Q: What does PBEsol on HSE06 geometries give for an N dangling bond (backed by three Ga) (charge -1; 0.8 Å into the GaN from the interface; nearest its centre are N at 0.0 Å, Ga at 1.8 Å and Ga at 1.8 Å) in a stack of SiO₂/GaN(11̄00) stack (remark: atoms' shifts narrowly missed their lab check; one small model of the interface)?
A: The initial-state N 1s XPS shift produced by the defect at a single atomic site 0.0 Å from its center is -2.18 eV, the defect-induced ΔE_B(Ga 2p) (initial state, averaged over 2 atoms 1.8 Å from the defect center) is -1.03 eV, the initial-state Ga 2p XPS shift produced by the defect at a single atomic site 1.9 Å from its center is -1.03 eV, the defect-induced N 1s core-level binding energy shift (initial-state approximation, mean of 2 atoms at 3.1 Å from the defect centre, lower-valued of 2 groups there) is -0.64 eV, the defect-induced chemical shift of the nitrogen 1s binding energy (initial state, one atom, higher-valued of 2 environments at 3.1 Å from the defect centre) is -0.54 eV and the defect-induced N 1s core-level binding energy shift (initial-state approximation, mean of 2 atoms at 3.2 Å from the defect centre, lower-valued of 2 groups there) is -0.59 eV.